Simulation summary

Q: What does r2SCAN+rVV10//rev-vdW-DF2 give for atomic Pt adsorbed on Pt(111) (remark: the same calculation in rev-vdW-DF2 missed its lab check)?
A: The formation energy relative to Pt(s) is 1.13 eV.

Task: estimate the HSE result for the point defect Sn_Si in sinoite (Si2N2O) (in its lowest form at each charge) (remark: a doubtful state; not checked against measurements).
Answer: (0/2-) thermodynamic transition level above the valence band edge 4.76 eV, d(E_T − E_V)/dp, 0/-2 level 18 meV/GPa and pressure coefficient of E_C − ε(0/-2) 40 meV/GPa

Task: estimate the RPBE ΔSCF on r2SCAN+rVV10 geometries result for a C atom (bonded to H and 2 C, and to Ti of the surface) of intact adsorbed MgCp2 on bare C54-phase TiSi2(001) (coverage 0.64 per nm²) (remark: not checked against measurements; the thin slab distorts; the surface is metastable, as it has a lower form; partly dissociated, with a bond stretched by over 18%).
Answer: core-level C 1s binding-energy shift (relative to C bonded to H, 2 C and Mg in gaseous MgCp2, after adding the adsorbate-free surface's work function) -2.15 eV

Q: What does ωB97X-D3(BJ) give for gaseous 1,3-C4H6⁺ (doublet, cation of: 1,3-butadiene)?
A: The zero-point energy E_ZP is 2.316 eV.

Task: estimate the scalar-relativistic r2SCAN result for an isolated neutral Rh–Ir atom pair (lowest electronic state found, spin-unrestricted).
Answer: difference between the numbers of majority- and minority-spin electrons at 1.8 Å 2, difference between the numbers of majority- and minority-spin electrons at 2 Å 4 and difference between the numbers of majority- and minority-spin electrons at 2.2 Å 4

Task: estimate the transition-state theory on ωB97M(2)//PBE0-D3(BJ) result for the gas-phase reaction As(OEt)3 → As(OH)(OEt)2 + C2H4 (remark: not checked against measurements).
Answer: log10 of the first-order rate coefficient at the high-pressure limit, in s⁻¹, at 200 °C -14.7, log10 of the first-order rate coefficient at the high-pressure limit, in s⁻¹, at 300 °C -9.8 and log10 of the first-order rate coefficient at the high-pressure limit, in s⁻¹, at 400 °C -6.3

Task: estimate the transition-state theory on ωB97M-V//r2SCAN+rVV10 result for tricarbonyl(2,3-dimethylbutadiene)ruthenium adsorbed on a full inhibitor layer of acetic acid (bound by AcOH + NH2* → C2H3O2* + NH3; 4.3 per nm²) on amorphous Si3N4 with 4.3 NH2 and 4.3 NH per nm² (1.16 nm² cell, gas at 10 Pa) (remark: not checked against measurements; one patch of a glass that a learned potential made; the slab has a lower form; with estimated vibrations).
Answer: log10 of the equilibrium site occupancy (fraction of sites) by the intact molecule at 250 °C, neglecting reactions -7.7

Task: estimate the r2SCAN + transition-state theory result for an interstitial H2 molecule in amorphous In-Ga-Zn oxide (In:Ga:Zn = 4:2:3) (mean over sites beside voids) (remark: a learned potential made the glass; not checked against measurements).
Answer: log₁₀(k/s⁻¹), H2 to M–H + hydroxyl via the lowest barrier, charge state 0, 100 °C 7.1, log₁₀(k/s⁻¹), H2 to M–H + hydroxyl via the lowest barrier, charge state 0, 250 °C 8.6 and log₁₀(k/s⁻¹), H2 to M–H + hydroxyl via the lowest barrier, charge state 0, 400 °C 9.5

Task: estimate the r2SCAN+rVV10 result for the reaction O-H* + Hf(NMe2)4 → O-Hf(NMe2)3* + HNMe2 (Hf(NMe2)4 = tetrakis(dimethylamido)hafnium) at a full inhibitor layer of aniline (bound by aniline + OH* → C6H6N* + H2O; 3.6 per nm²) on (0001) surface of wurtzite CoO bearing 5.7 bridging OH groups per square nanometre, representing cobalt native oxide (1.40 nm² cell).
Answer: q_Bader of the reacting Hf atom at the transition state 2.46 e and q_Bader of the reacting N atom at the transition state -1.28 e

Q: What does ωB97M-V without VV10//ωB97X-D3(BJ) give for gaseous GeF4(py) (name: tetrafluoro(pyridine)germanium) (remark: not checked against measurements)?
A: The orientationally averaged static electronic polarizability is 13.5 Å³.

Q: What does HSE06 on r2SCAN geometries give for a Ga atom (bonded to 5 O at 1.90 to 1.97 Å) (the higher in coupling of 2 such) in amorphous Ga2O3 (defect-free, quenched sample 2) (remark: such values missed their lab check; a learned potential made the glass)?
A: The ⁷¹Ga quadrupole coupling constant (C_Q) is 17.7 MHz.

Q: What does scalar-relativistic MP2 give for an isolated neutral As–Tc atom pair (lowest electronic state found, head-on collision, by centre-of-mass energy) (remark: not checked against measurements; less sure, as one determinant describes the pair poorly)?
A: The distance of closest approach at 100 eV is 1.103 Å.

Q: What does scalar-relativistic CCSD(T) give for an isolated neutral Ru–Ag atom pair (lowest electronic state found, relative to the separate atoms) (remark: not checked against measurements)?
A: The interatomic potential at 1 Å is 208.2 eV, the interatomic potential at 1.1 Å is 132.1 eV, the interatomic potential at 1.2 Å is 85.46 eV, the interatomic potential at 1.3 Å is 55.34 eV, the interatomic potential at 1.4 Å is 35.85 eV and the interatomic potential at 1.5 Å is 23.21 eV.

Task: estimate the RPBE//r2SCAN+rVV10 result for the etch step (*Si)3SiBr + Br(g) → (*Si)2SiBr2 + *Si• (Br• breaking the Si-Si back bond) on Si(111) capped by a monolayer of H, one on each topmost Si (1.15 nm² cell) (remark: r2SCAN+rVV10 missed its lab check on barriers; a barrierless path may exist; its electronic state is in doubt; semilocal DFT tends to lower or remove radicals' barriers; the etchant has already bound at the start; the saddle may be that of another motion; without the halogen atom's spin-orbit coupling).
Answer: transition state energy with respect to the separated reactants 0.08 eV

Q: What does HSE give for missing O atom near the interface of amorphous Al2O3 with amorphous SiO2 (1.2 Å into the amorphous Al2O3 from interface 1) (remark: one site in one model; a metastable level; a nearby site is lower; a lower state of another sort isn't counted; includes a wider rearrangement of the stack; a lower structure may be missing; this method missed its lab check)?
A: The (+2/+1) charge transition level above the a-Al2O3 VBM is 3.81 eV.

Task: estimate the r2SCAN+rVV10 result for an initially uncovered monoclinic-phase ZrO2 (-111) facet following adsorption of 5.3 HF per square nanometre (1.33 nm² cell) (remark: a rebuilt layer, which a real surface needn't reach; from a provisional projection).
Answer: average Zr-O back-bond ICOHP before surface modification (bonds that stay intact, surface Zr that receives 1 added F) -4.07 eV and ⟨ICOHP⟩ of intact Zr–O backbonds, after modification, surface Zr with 1 added F -4.16 eV

Task: estimate the HSE result for N on O's site in a stack of monoclinic HfO2(010) between TiN(001) electrodes with 3.7 more O per nm² (2.1 Å from the electrode's outer plane at interface 1, at a site bonded to 2 Hf + 1 Ti, 9.4×10¹³ per cm²) (remark: one site in one model; only its sign was checked against measurements).
Answer: change in electron barrier height, ΔΦ_B,n (positive = higher EWF) 0.11 eV

Q: What does HSE give for In7SrK2 (Cmcm) (r2SCAN structure, axes a < b < c)?
A: The ballistic-limit conductance per cross-sectional area, current crossing the (111) plane is 0.194 ×10¹⁵ S/m².

Q: What does LC-ωPBE-D3(BJ)/SMD//B3LYP-D4 give for the breaking of the Si-O bond in a cluster model of SiO2, Si(OH)2F-OSiH3, by H3PO4 with H3O⁺ participation in the aqueous phase (3 further explicit waters, etchant at 1 mol/L, its parts already together, associative path) (remark: this method missed its lab check)?
A: The activation free energy at 25 °C (largest rise from the reactants or any earlier minimum) is 59.7 kJ mol⁻¹ and the log₁₀(k_TST/s⁻¹) per bond (25 °C, [preassociated etchant] = 1 M) is 2.3.

Task: estimate the LAK on r2SCAN geometries result for an O vacancy (charge +1; the missing O was bonded to 1 In and 2 Zn; nearest metals Zn at 1.8 Å, In at 2.0 Å, Zn at 2.3 Å, In at 3.1 Å and In at 3.6 Å) in In-Zn-O in the amorphous phase (In:Zn at. ratio 5:1) (remark: not checked against measurements; a learned potential made the glass; it may ionize in a larger cell; this form is never the stable one in HSE06).
Answer: rms EPR linewidth ΔB_rms (whole pattern, In, Ga and H hyperfine structure) 211.4 mT, overall ESR hyperfine broadening from In, Ga and H nuclei (standard deviation σ, single dominant nucleus excluded) 12.8 mT and spin-density participation ratio normalised to a cell of about 170 atoms 0.056

Task: estimate the LAK ΔSCF on r2SCAN geometries result for an O atom (neighbours Ga at 1.86 Å (which has 4 O), Zn at 1.95 Å (4 O), Zn at 2.06 Å (4 O), Ga at 2.20 Å (4 O); 2.41 Å from the defect) at interstitial H (charge -1; as H on metal; nearest metals Ga at 1.6 Å, Zn at 2.3 Å, Zn at 2.5 Å, In at 3.1 Å and Ga at 3.1 Å) in amorphous InGaZnO4 (cooled at 270 K/ps) (remark: not checked against measurements; a learned potential made the glass; usually not the lowest form at this charge; without the cell's charged background, about 0.2 eV higher per unit of positive charge).
Answer: O 1s binding energy relative to the average for oxygen in the defect-free film -0.08 eV

Task: estimate the ωB97M(2)//PBE0-D3(BJ) result for the gas-phase reaction Ti(NMe2)4 → TiH(NMe2)3 + MeN=CH2 (remark: not checked against measurements).
Answer: enthalpy of activation at 298 K (one step) 197.1 kJ mol⁻¹

Task: estimate the r2SCAN ΔSCF on r2SCAN+rVV10 geometries result for a surface O atom (bonded to 3 Mo, and to Si of the adsorbate; 0.3 Å above the adsorbate-free surface's top heavy atom) beside reacted SiH4 (split into SiH3 (on O) and H (on Mo)) on Mo(110), with half a layer of O in threefold hollows (2×1) (coverage 0.89 per nm²) (remark: its lab check passed, but had no case like this; other products may be lower).
Answer: O 1s core-level binding energy relative to E_F (calibrated against one experimental peak) 531.66 eV

Task: estimate the r²SCAN result for amorphous indium gallium zinc oxide (In:Ga:Zn = 1:1:2 in atomic ratio) with interstitial oxygen (at a site where it rests at charge 0 as a peroxide ion, with O bonded to Ga at 2.14 Å, Zn at 2.16 Å, In at 2.22 Å, and O bonded to Ga at 1.91 Å, Zn at 2.10 Å, Zn at 2.11 Å) (remark: a learned potential made the glass; not checked against measurements, and a related check on crystals missed; a single hole may be bound too weakly; one site in one model).
Answer: defect correlation energy U_eff -0.32 eV